Within r2SCAN+U, the (01-12) surface of Ba3Ta2VO9 (P-3m1) (ending in half a plane of O over BaTaO) is found to have a surface energy of 1.12 J/m². Within r2SCAN meta-GGA, Ruddlesden-Popper K3Cu2F7(103) surface (F termination above half a plane of K and CuF) is found to have a surface energy of 0.54 J/m².